{"formula": "Ni2Si", "sg": "I4/mmm", "xc": "PBEsol", "calculated E_g [eV]": 0.0, "experiment": "Ni2Si (Pnma): band gap 0 eV (metallic, no gap)"}
{"formula": "TiMn2", "sg": "Fd-3m", "case": "Fe substituting for Mn, 1 in 16", "xc": "r²SCAN+rVV10", "remark": "doubtful", "density of states within about 0.4 eV of the Fermi energy [states/eV per atom]": 0.698, "spin polarization near the Fermi level [%]": 3.31, "cell spin magnetic moment [Bohr magnetons]": 17.02, "maximum site-projected spin moment [Bohr magnetons]": 2.641}
{"formula": "KGa3", "sg": "F222", "case": "Hg-on-Ga substitution (HgGa) (6-fold site), 1 in 18", "xc": "r2SCAN", "unit cell dimension a [Å]": 8.809, "lattice parameter b [Å]": 8.862, "lattice constant c [Å]": 14.86, "average distance from the impurity site to the 6 nearest atoms [Å]": 2.790, "per-atom volume change ΔV/V_0 [%]": 1.315}
{"formula": "Ti3Pt3Ge2Si", "sg": "P-62m", "xc": "PBEsol", "E_f [eV per atom]": -0.9}
{"formula": "Sc4AuAg2In", "sg": "R-3m", "case": "neutral Au on the Sc site (AuSc) (14-fold site), 32-atom cell", "xc": "r2SCAN", "density of states within about 0.4 eV of the Fermi energy [states/eV per atom]": 0.659}
{"formula": "Ra2Sr4NiPdO10", "sg": "C2/m", "xc": "PBEsol", "mixing energy relative to RaSr2PdO5 and RaSr2NiO5 in the Immm structure [meV per atom]": -0.624}
{"formula": "MnP-type FeAs", "case": "(001) surface, 5.9 Å film", "xc": "PBEsol", "remark": "not the ground state", "surface energy per unit area [J/m²]": 1.8}
{"formula": "MnFe2MgN", "sg": "P4/mmm", "xc": "PBEsol+DMFT", "largest long-lived d-shell local moment in the paramagnetic state [Bohr magnetons]": 3.077, "max. d-shell μ_inst [Bohr magnetons]": 3.322}
{"formula": "ordered MoAs0.25P0.75", "sg": "Pm", "xc": "r2SCAN", "transverse wave speed c_T in a polycrystalline solid [km/s]": 3.814, "θ_D^el [K]": 512.1}
{"formula": "BaPdP", "sg": "P2_13", "case": "neutral Ba monovacancy (VBa), 24-atom cell, from the pure elements", "xc": "PBEsol", "E_form [eV]": 3.1}
{"formula": "AuAl", "sg": "I4/mcm", "case": "(101) surface, 10.5 Å film", "xc": "r²SCAN+SOC", "density of states within about 0.2 eV of the Fermi energy [states/eV per atom]": 0.332}
{"formula": "InGaAl2N4", "sg": "Amm2", "xc": "r2SCAN", "unit cell dimension a [Å]": 3.217, "lattice parameter b [Å]": 6.462, "lattice constant c [Å]": 9.132}
{"formula": "PtAl4Si", "sg": "P4/mmm", "case": "neutral Pt monovacancy (VPt), 24-atom cell", "xc": "r2SCAN", "average displacement of first-nearest-neighbor atoms away from the defect site [Å]": -0.065, "maximum atomic displacement in the host lattice [Å]": 0.067}
{"formula": "KNa2AsS4", "sg": "I-42m", "case": "neutral As on the Na site (AsNa), 32-atom cell, from the pure elements", "xc": "r²SCAN+D3(BJ)-ATM", "E_form [eV]": 4.0}
{"formula": "AgBC4N4", "sg": "P-43m", "case": "Zn-on-Ag substitution (ZnAg), 25% Zn", "xc": "HSE06", "calculated max. energy gap near E_F [eV]": 5.247, "calculated energy gap between occupied and unoccupied states [eV]": 0.105, "cell spin magnetic moment [Bohr magnetons]": 1, "maximum site-projected spin moment [Bohr magnetons]": 0.053}
{"formula": "FePb2", "sg": "I4/mcm", "xc": "mBEEF", "density of states within about 0.4 eV of the Fermi energy [states/eV per atom]": 0.577, "spin polarization near the Fermi level [%]": -34.11, "maximum site-projected spin moment [Bohr magnetons]": 2.978}
{"formula": "SrZn2Sn2", "sg": "P2_1/m", "case": "(100) surface, 14.0 Å film", "xc": "HSE06", "calculated E_g [eV]": 0.0}
{"formula": "Cu2ZnGeS2Se2", "sg": "Pmn21", "case": "(110) surface, 10.0 Å film", "xc": "rSCAN", "remark": "doubtful: it includes the strain energy of another functional's geometry", "surface energy per unit area [J/m²]": 0.3}
{"formula": "Ti10Si7", "sg": "P-31m", "case": "Al substituting for Si (12-fold site), 1 in 14", "xc": "PET-MAD-S 1.6 (machine-learned potential)", "energy of substitution [eV]": 1.2}
{"formula": "MgCu4Bi", "sg": "F-43m", "case": "Sn-on-Bi substitution (SnBi), 25% Sn", "xc": "LDA", "density of states within about 0.4 eV of the Fermi energy [states/eV per atom]": 0.298}
{"formula": "BaInSnH", "sg": "P3m1", "xc": "TPSS", "E_f [eV per atom]": -0.5}
{"formula": "ordered Hg0.5Zn0.5Se", "sg": "P1", "case": "neutral Se monovacancy (VSe) (site 3 of 4), 32-atom cell", "xc": "B3PW91", "calculated max. energy gap near E_F [eV]": 1.925, "calculated energy gap between occupied and unoccupied states [eV]": 1.925}
{"formula": "Zr7As4", "sg": "P-1", "case": "P substituting for As (site 4 of 4), 1 in 16", "xc": "HSE06", "density of states within about 0.4 eV of the Fermi energy [states/eV per atom]": 0.495}
{"formula": "Pt3AuZn2", "sg": "P4/mmm", "case": "(110) surface, 4.0 Å film", "xc": "r2SCAN", "workfunction [eV]": 5.2}
{"formula": "TiPtS3O", "sg": "Cm", "xc": "r2SCAN", "calculated E_g [eV]": 0.0}
{"formula": "Mg5Rh6Te", "sg": "Cmmm", "xc": "BEEF-vdW", "calculated E_g [eV]": 0.0}
{"formula": "Sc3Ir2Co", "sg": "Cmmm", "xc": "r²SCAN+rVV10", "density of states within about 0.4 eV of the Fermi energy [states/eV per atom]": 0.273, "spin polarization near the Fermi level [%]": 18.23, "maximum site-projected spin moment [Bohr magnetons]": 1.256}
{"formula": "rutile SnO2", "sg": "P4_2/mnm", "case": "(101) surface, 8.0 Å film", "xc": "r2SCAN", "electron affinity χ [eV]": 6.2, "experiment": "SnO2 (P42/mnm): electron affinity 4.5 eV"}
{"formula": "NbV3Rh4In2", "sg": "Amm2", "xc": "PBEsol", "B_0 [GPa]": 189}
{"formula": "Ti4Nb12GaB15", "sg": "Fmm2", "xc": "HSE06", "density of states within about 0.4 eV of the Fermi energy [states/eV per atom]": 0.232}
{"formula": "FePt2Ni8", "sg": "C2/m", "case": "(100) surface, 6.2 Å film", "xc": "HISS", "calculated E_g [eV]": 0.0}
{"formula": "CrCo3", "sg": "I4/mmm", "case": "(100) surface, 5.2 Å film", "xc": "r2SCAN", "total magnetic moment per atom [μB/atom]": 2.3}